DFT results

Formula	Space group	Theory	Result
In8As3Sb5	P-1	PET-OMAD-S (machine-learned potential)	Hill-averaged shear modulus G_H 19.29 GPa; Young's modulus (Voigt–Reuss–Hill average) 51.83 GPa; Voigt-Reuss-Hill Poisson ratio ν_VRH 0.344
Au3Ga2Al	Pmmn	MACE-MPA-0 (machine-learned potential)	Hill-averaged shear modulus G_H 12.74 GPa; Young's modulus (Voigt–Reuss–Hill average) 36.14 GPa; Voigt-Reuss-Hill Poisson ratio ν_VRH 0.419; longitudinal wave speed c_L in a polycrystal 2.776 km/s; transverse elastic wave velocity in the polycrystal 1.038 km/s; θ_D from elastic constants 134.5 K